{"compound": "NaPoSeS", "space_group": "F222", "method": "HSE06", "DOS within ~0.4 eV of E_F [states/eV per atom]": 0.180}
{"compound": "ZrTa5C6", "space_group": "P2/m", "method": "r²SCAN", "DOS within ~0.4 eV of E_F [states/eV per atom]": 0.288}
{"compound": "Sc4AgZn", "space_group": "P4/mmm", "system": "Al substituting for Zn, 1 in 4", "method": "HSE06", "DOS within ~0.4 eV of E_F [states/eV per atom]": 0.942}
{"compound": "CaMg4Au2", "space_group": "P42/mnm", "system": "neutral Mg-on-Au antisite, 28-atom cell", "method": "PBEsol", "DOS within ~0.4 eV of E_F [states/eV per atom]": 0.429}
{"compound": "A15 Nb3Al", "space_group": "Pm-3n", "system": "substitutional platinum on the aluminum site, doped with 25% platinum", "method": "HSE06", "DOS within ~0.4 eV of E_F [states/eV per atom]": 0.786}
{"compound": "β-WP2", "system": "substitutional tin on the phosphorus site (4-fold site), 1/24 substitution", "method": "HSE06", "DOS within ~0.4 eV of E_F [states/eV per atom]": 0.165}
{"compound": "trigonal ordered Ta0.5Nb0.5MoC", "space_group": "P3m1", "system": "substitutional tungsten on the tantalum site, 1/4 substitution", "method": "optB88-vdW", "DOS within ~0.4 eV of E_F [states/eV per atom]": 0.406}
{"compound": "RuCu8Al3", "space_group": "P3m1", "system": "Au substituting for Cu (site 1 of 8), 3.12% Au", "method": "PBEsol", "DOS within ~0.4 eV of E_F [states/eV per atom]": 0.383}
{"compound": "tetragonal Ni2 Si2 Yb1", "space_group": "I4/mmm", "method": "HSE06", "DOS within ~0.4 eV of E_F [states/eV per atom]": 0.529}
{"compound": "tetragonal Ca1 Ga2 Pd1 Pt1", "space_group": "I-4m2", "system": "substitutional aluminum on the gallium site, 1/10 substitution", "method": "WC", "DOS within ~0.4 eV of E_F [states/eV per atom]": 0.497}
{"compound": "tetragonal Ga1 Sr1 Zn3", "space_group": "I4mm", "system": "substitutional tin on the gallium site, 1/5 substitution", "method": "GAM", "DOS within ~0.4 eV of E_F [states/eV per atom]": 0.464}
{"compound": "orthorhombic Co1 Pt1 Ti1 W1", "space_group": "Pmmm", "system": "substitutional tantalum on the titanium site, 1/8 substitution", "method": "LDA", "DOS within ~0.4 eV of E_F [states/eV per atom]": 0.887}